Simulation summary

| Crystal | Case | Theory | Remark | Result |
|---|---|---|---|---|
| β-ZrF4(100) + 1 ZrF4 unit | reaction Zr* + F* + SiBr4(g) → ZrBr* + SiFBr3(g) at the added Zr atom (originally bonded to 6 F), cell area 1.54 nm² | r2SCAN+rVV10 | not checked against measurements | reaction energy of the ligand's uptake -0.28 eV |
| Ru dissolved interstitially in a-SiCN:H with 21% H | charge state +3, EF at midgap, averaged over the lowest-energy site of each cell | HSE06 on r2SCAN geometries | not checked against measurements; the glass is a bond-switching model; charge or spin leaves the guest in some cells; the guest binds to a flaw of the glass in some cells; the glass settled further in some cells | solution energy (against a free Ru atom) 0.23 eV |